| crystal | space group | system | theory | remark | result |
|---|---|---|---|---|---|
| a-In–Ga–Zn–O with cation ratio In:Ga:Zn = 1:4:1 | - | In atom (bonded to 5 O at 2.00 to 2.39 Å), non-defective cell, melt-quench realization 3 | r²SCAN with semicore states | such values missed their lab check, which had only other elements; a learned potential made the glass | indium-115 quadrupolar coupling C_Q -296 MHz |
| formation of cyclo[C(CH2CH3)CH2CH2CH2CH2]* and H* from cyclo[CH(CH2CH3)CH2CH2CH2CH2]* on the Rh(100) facet | - | - | RPBE//rev-vdW-DF2 | - | E_TS − E(gas-phase reactant) 1.49 eV |
| monoclinic HfO2 | P21/c | technetium atom occupying a hafnium lattice site, charge 0, spin 3/2, about C1 symmetry, nucleus: O with 1 Tc at 2.13 Å and 3 Hf at 2.15 to 2.27 Å, 2.13 Å from the atom with the most spin | DFT-HSE06 | - | ¹⁷O A_iso -3.69 MHz; electron–nuclear dipolar coupling constant T for ¹⁷O (A∥ = A_iso + 2T) 1.75 MHz; eQV_zz/h at the ¹⁷O nucleus -1.87 MHz; EFG asymmetry (V_xx − V_yy)/V_zz 0.33; spin density integrated over the atom's Voronoi cell 0.057 electrons; net s-electron spin within the atom's projector augmented-wave sphere 0.001 electrons |
| adsorbate-free amorphous InGaZnO4 | - | one impact of a neutral 25 eV Ar atom, 0° off-normal, 0 K slab, initial line of flight 0.86 Å from O (z = 2.0 Å) and 1.02 Å from Zn (z = 2.0 Å), depth z positive into the slab from the outermost host atom | r²SCAN molecular dynamics | one trajectory, not a mean; a learned potential made the glass | depth coordinate of the projectile at time 1.2 fs -1.72 Å; depth coordinate of the projectile at time 7.1 fs -1.07 Å; depth coordinate of the projectile at time 13 fs -0.42 Å; depth coordinate of the projectile at time 19 fs 0.23 Å; depth coordinate of the projectile at time 27.9 fs 0.96 Å; depth coordinate of the projectile at time 50.4 fs 0.97 Å |